formula, symmetry, system, functional, density [g/cm^3], atomization energy per atom [eV atom⁻¹], total density of states (TDOS) at EF [per eV per atom]
Y2Ir2O7, Fd-3m, no spin, DFT-r2SCAN, 8.55, 6.15, 0.576